DFT results

formula; system; method; remark; net growth per cycle (GPC) of Mo at 400 °C [atoms/nm²]
thermal ALD of Mo on Mo(321) from Mo((CH3)3CN)2(N(CH3)2)2, then O2; doses: 10 Pa for 2 s then 100 Pa for 10 s, with 5 s purges; a mean-field microkinetic model on r2SCAN+rVV10//rev-vdW-DF2 (worse than guessing on published processes); "this model missed its lab check; every site acts as a step edge in the model; the model has no sink for the precursor's carbon, so any that stays limits growth; saturation is unsure, as dense layers rebuild the surface; self-limited growth"; 0.89